crystal & symmetry & observed & theory & ρ [g/cc] & formation energy with respect to competing phases [meV/atom] & E_coh [eV/atom] \\
\hline
tetragonal aluminium tantalate & I41md, No. 109 & AlTaO4 (alumotantite, Pbcn): density 7.47 g/cm³ & DFT (r2SCAN) & 7.30 & 42 & 6.99 \\